First-principles data

| formula | case | theory | remark | result |
|---|---|---|---|---|
| the Σ77 (645)[11-2] symmetric tilt grain boundary in CsCl-type RuAl | - | RPBE | not checked against measurements | grain boundary energy 1.354 J/m² |
| (20-23)[1-210] symmetric tilt grain boundary in AlB2-type TiB2 | - | PBEsol | not checked against measurements | grain boundary energy 3.446 J/m² |
| asymmetric 54° ($\bar{1}$0 $\bar{3}$ $\bar{1}$)/(9 4 $\bar{3}$) GB in θ-phase CuAl$_2$ | - | r2SCAN | not checked against measurements | grain boundary energy 0.56 J/m² |
| Σ19 (532)[-111] symmetric tilt grain boundary in bcc Ta | - | r2SCAN | this method missed its lab check; may depend on the cell's size | grain boundary energy 1.001 J/m²; excess volume per area 0.07 Å |
| (301) twin boundary of MnP-structured NiSi | - | RPBE | not checked against measurements | grain boundary energy 0.631 J/m² |
| Σ11 (332)[1-10] symmetric tilt grain boundary in CsCl-type RhAl | - | RPBE | not checked against measurements | grain boundary energy 1.316 J/m² |
| asymmetric tilt boundary between ($\bar{9}$ 16 $\bar{7}$) and ($\bar{1}$ 1 0) planes of two fcc Rh grains rotated by 25.9° about [111] | - | r2SCAN | not checked against measurements | grain boundary energy 1.64 J/m² |
| Σ59 (7-13)[11-2] symmetric tilt grain boundary in rock-salt HfN | - | RPBE | not checked against measurements | grain boundary energy 1.720 J/m² |
| Σ21 (541)[-111] symmetric tilt grain boundary in CsCl-type NiAl | - | r2SCAN | not checked against measurements | grain boundary energy 1.245 J/m²; excess volume per area 0.21 Å |
| (10$\bar{1}$4)[1$\bar{2}$10] STGB in hcp Os | - | PBEsol | the same calculation in r2SCAN missed its lab check | grain boundary energy 2.314 J/m² |
| the (411) twin boundary in C11b WSi2 | - | RPBE | not checked against measurements | grain boundary energy 1.804 J/m² |
| Σ41 (540)[001] symmetric tilt grain boundary in fcc Al | - | PBEsol | the same calculation in r2SCAN missed its lab check | grain boundary energy 0.395 J/m² |
| asymmetric 48.9° grain boundary (1 -4 0)/(-10 -2 7) (Σ51) in fcc Ir | - | PBEsol | not checked against measurements | grain boundary energy 2.08 J/m² |
| asymmetric 52.2° grain boundary (3 -4 0)/(2 -11 10) (Σ75) in fcc Cu | - | r2SCAN | not checked against measurements; may depend on the cell's size | grain boundary energy 0.93 J/m² |
| the (43-71) twin boundary in hcp Ru | - | RPBE | the same calculation in r2SCAN missed its lab check | grain boundary energy 1.657 J/m² |
| Σ3 (112)[1-10] symmetric tilt grain boundary in bcc W | - | RPBE | the same calculation in r2SCAN missed its lab check | grain boundary energy 0.708 J/m² |
| the Σ5 (310)[001] symmetric tilt grain boundary in rutile SnO2 | - | r2SCAN | not checked against measurements | grain boundary energy 1.164 J/m²; excess volume per area 0.09 Å |
| Σ49 (853)[-111] symmetric tilt grain boundary in bcc Mo | - | PBEsol | the same calculation in r2SCAN missed its lab check | grain boundary energy 1.915 J/m² |
| the (201)[010] symmetric tilt grain boundary in C11b MoSi2 | - | r2SCAN | not checked against measurements | grain boundary energy 2.064 J/m²; excess volume per area 0.26 Å |
| asymmetric 71° grain boundary (0 0 1)/(-2 0 1) in δ-Ni2Si | - | r2SCAN | not checked against measurements | grain boundary energy 0.41 J/m² |
| the Σ3 (441)/(225)[1-10] asymmetric tilt grain boundary in rock-salt TiN | - | RPBE | not checked against measurements | grain boundary energy 1.258 J/m² |
| [1$\bar{1}$00] symmetric tilt grain boundary with boundary plane (11$\bar{2}$1) in hcp Re | - | r2SCAN | this method missed its lab check | grain boundary energy 0.17 J/m²; excess volume per area 0.01 Å |
| the Σ3 (110)/(114)[1-10] asymmetric tilt grain boundary in fcc Ag | - | r2SCAN | this method missed its lab check | grain boundary energy 0.278 J/m²; excess volume per area 0.16 Å |
| (211)-oriented twin boundary within monoclinic HfO$_2$ | - | HSE06 | not checked against measurements; may depend on the cell's size | grain boundary energy 1.634 J/m² |
| the (103) twin boundary in C54 TiSi2 | with a the shortest axis and c the longest | PBEsol | not checked against measurements | grain boundary energy 0.758 J/m² |
| Σ83 (735)[11-2] symmetric tilt grain boundary in fluorite NiSi2 | - | PBEsol | not checked against measurements | grain boundary energy 0.949 J/m² |
| (21$\bar{3}$2) twin boundary of WC-structured TaN | - | RPBE | not checked against measurements | grain boundary energy 2.879 J/m² |
| Σ5 (001) twist grain boundary in bcc Nb | - | r2SCAN | this method missed its lab check | grain boundary energy 1.318 J/m²; excess volume per area 0.14 Å |
| the Σ5 (210)[001] symmetric tilt grain boundary in diamond-cubic Si | - | r2SCAN | not checked against measurements | grain boundary energy 0.424 J/m²; excess volume per area 0.03 Å |
| Σ19 (116) symmetric tilt boundary about [1$\bar{1}$0] in IrAl with the CsCl structure | - | RPBE | not checked against measurements | grain boundary energy 1.089 J/m² |
| WC-type WC (10$\bar{1}$2) twin boundary | - | RPBE | not checked against measurements | grain boundary energy 2.193 J/m² |
| the Σ3 (111)[1-10] symmetric tilt grain boundary in fcc Au | - | RPBE | the same calculation in r2SCAN missed its lab check; sensitive to the k-points | grain boundary energy 0.013 J/m² |